DFT results

Cu substituting for Zr in HfSnZr2O6S2 (Fmm2) (1 in 4) was studied in MACE-MPA-0 (machine-learned potential), where its substitution energy E_sub equals 8.0 eV. Within r²SCAN, Al replacing Ge (site 2 of 3) in Ge₃Si₅ (R3m, no. 160) (1 in 12) is found to have a substitution energy E_sub of 0.8 eV. Within r²SCAN+D3(BJ)-ATM, Bi replacing Si in ScYSi₂O₇ (C2, no. 5) (1 in 6) (remark: doubtful: it includes the strain energy of another functional's geometry) is found to have a substitution energy E_sub of 8.4 eV. Al substituting for Sn (next to 6 S) in TiSn3S7Se (Cm) (1 in 6) was studied in revTPSS (remark: doubtful: it includes the strain energy of another functional's geometry), where its substitution energy E_sub equals -0.7 eV. Within MACE-MPA-0 (machine-learned potential), Ag replacing Cu (site 3 of 3) in η2-CuAl (1 in 15) is found to have a substitution energy E_sub of 0.7 eV. Ca substituting for Ba in BaIr2P2 (I4/mmm) (1 in 5) was studied in MACE-MPA-0 (machine-learned potential), where its substitution energy E_sub equals 0.7 eV. Se substituting for P in GaInP2 (C2/m) (1 in 18) was studied in LDA (remark: doubtful: it includes the strain energy of another functional's geometry), where its substitution energy E_sub equals -1.0 eV. Zn replacing Ga (site 1 of 5) in AlGa₅PAs₅ (Pm, no. 6) (1 in 10) was studied in PET-OMat-S (machine-learned potential), where its substitution energy E_sub equals 0.5 eV. Within PBE, Zr replacing In in InYN₂ (P4/mmm, no. 123) (1 in 8) is found to have a substitution energy E_sub of -4.4 eV. Within r²SCAN, Cl replacing O in pyrite-type RuO₂ (1 in 16) is found to have a substitution energy E_sub of 2.9 eV. Within MACE-MPA-0 (machine-learned potential), As substituting for Te in CdTe (P3m1) (1 in 18) is found to have a substitution energy E_sub of 0.9 eV. Bi substituting for Si in SnSiS2Se2 (C2) (under +3% of biaxial strain in the (001) plane ({110} on the underlying tetragonal axes), 1 in 5) was studied in PBE (remark: doubtful: it includes the strain energy of another functional's geometry), where its substitution energy E_sub equals 2.5 eV. Within PBE, Si replacing Al in AlTa₃C₂ MAX phase (1 in 8) (remark: doubtful: it includes the strain energy of another functional's geometry) is found to have a substitution energy E_sub of 0.4 eV. Within PBE, Sn substituting for Ga (site 1 of 3) in Ga3Al3P2As4 (P3m1) (1 in 9) (remark: doubtful: it includes the strain energy of another functional's geometry) is found to have a substitution energy E_sub of 1.4 eV. Cd substituting for Mg in Li2Mg (Cmcm) (1 in 12) was studied in PBEsol (remark: doubtful: it includes the strain energy of another functional's geometry), where its substitution energy E_sub equals -0.5 eV. Co substituting for Na in rock-salt NaF (Fm-3m) (1 in 16) was studied in vdW-DF2 (remark: doubtful: it includes the strain energy of another functional's geometry), where its substitution energy E_sub equals 4.5 eV. F replacing C (site 2 of 2) in MoTiCN (P3m1, no. 156) (1 in 8) was studied in PBEsol, where its substitution energy E_sub equals -2.3 eV. Within PET-MAD-S 1.6 (machine-learned potential), Al replacing C in CSi₇ (R3m, no. 160) (1 in 4) is found to have a substitution energy E_sub of -1.0 eV. Within PBEsol, Ta substituting for Zr in C15 ZrMo2 (Fd-3m) (1 in 8) is found to have a substitution energy E_sub of 0.5 eV. Si substituting for P in Ga3NPAs (P3m1) (1 in 4) was studied in AM05 (remark: doubtful: it includes the strain energy of another functional's geometry), where its substitution energy E_sub equals 1.6 eV. Sb replacing Sn (site 1 of 2) in Sn₂GeSiO₈ (Imm2, no. 44) (1 in 8) was studied in PBEsol (remark: doubtful), where its substitution energy E_sub equals 1.8 eV. Pb substituting for In in chalcopyrite AgInSe2 (I-42d) (1 in 8) was studied in PBE, where its substitution energy E_sub equals 0.9 eV. Within PBE, Cd replacing Al in AlGa₂In₂Sb₅ (R3m, no. 160) (1 in 4) is found to have a substitution energy E_sub of 0.5 eV. W replacing Nb in A15 IrNb₃ (1 in 24) was studied in rev-vdW-DF2 (remark: doubtful: it includes the strain energy of another functional's geometry), where its substitution energy E_sub equals 0.5 eV.